CuAgInSn (P3m1) (+1% biaxial strain in the (10-10) plane) was studied in r²SCAN, where its density of electronic states g(E) within roughly 0.2 eV on either side of the Fermi level equals 0.365 states/eV per atom and its ⟨v_F⟩ equals 9.846 10⁵ m/s. Within PBE, TiHf₂NbSi₄ (Pmmm) (+3.6% shear deformation between [010] and [001]) is found to have a density of electronic states g(E) within roughly 0.2 eV on either side of the Fermi level of 0.520 states/eV per atom. Zr₃Al (Pm3̄n) (same cell size and shape as Nb₃Al) was studied in r²SCAN (remark: doubtful), where its density of electronic states g(E) within roughly 0.2 eV on either side of the Fermi level equals 0.981 states/eV per atom. Within PBE, Hf₆BSn₂ (P6̄2m) is found to have a density of electronic states g(E) within roughly 0.2 eV on either side of the Fermi level of 0.471 states/eV per atom. Within LDA, Mo3Ag (Pm-3m) (on the lattice of Mo3Ni) is found to have a density of electronic states g(E) within roughly 0.2 eV on either side of the Fermi level of 0.541 states/eV per atom and a ⟨v_F⟩ of 7.048 10⁵ m/s. ZrTiMoN₃ (P3m1) was studied in PBEsol, where its density of electronic states g(E) within roughly 0.2 eV on either side of the Fermi level equals 0.485 states/eV per atom. FeOsBi₂I₂ (P2/m) (under biaxial strain of -1.5% in the (100) plane) was studied in PBEsol, where its density of electronic states g(E) within roughly 0.2 eV on either side of the Fermi level equals 0.678 states/eV per atom, its spin polarization P close to the Fermi level equals -18.77 %, its largest on-site spin moment equals 0.418 Bohr magnetons, its strain-induced change in total energy equals 4.743 meV/atom and its average in-plane stress (tensile positive) equals -2.067 GPa. WMo (Cmme) (under biaxial strain of +3% in the (100) plane) was studied in revPBE, where its density of electronic states g(E) within roughly 0.2 eV on either side of the Fermi level equals 0.566 states/eV per atom and its ⟨v_F⟩ equals 6.815 10⁵ m/s. TiOsSb (P31m) was studied in AM05, where its density of electronic states g(E) within roughly 0.2 eV on either side of the Fermi level equals 0.572 states/eV per atom. BeFeNi₂ (P4/mmm) (under biaxial strain of +1.5% in the (001) plane) was studied in PBEsol, where its density of electronic states g(E) within roughly 0.2 eV on either side of the Fermi level equals 0.557 states/eV per atom, its spin polarization P close to the Fermi level equals -21.78 % and its largest on-site spin moment equals 2.651 Bohr magnetons. Within PBE, HfN (P6₃/mmc) (at 5 GPa) is found to have a density of electronic states g(E) within roughly 0.2 eV on either side of the Fermi level of 0.249 states/eV per atom. Within LDA, Cr₂Fe₂C (P4/mmm) (+1% strain applied along the [001] axis) (remark: doubtful: the average over energy may be far from the value at the Fermi level itself, and can even change the other way) is found to have a density of electronic states g(E) within roughly 0.2 eV on either side of the Fermi level of 0.897 states/eV per atom.